a CuInP₂S₆-type CuBiP₂Se₆ monolayer (in a form with the mobile ion in the middle plane, moved towards the other metal, on the polar form's lattice) was studied in r2SCAN+rVV10 (remark: not checked against measurements), where its total energy referenced to the polar configuration equals 28.98 meV per 10-atom cell. a CuInP2S6-type monolayer of CuAlP2S6 (in a form that is antipolar, with alternate rows of cells reversed, on the polar form's lattice) was studied in r2SCAN (remark: not checked against measurements), where its total energy referenced to the polar configuration equals -88.6 meV per 10-atom cell.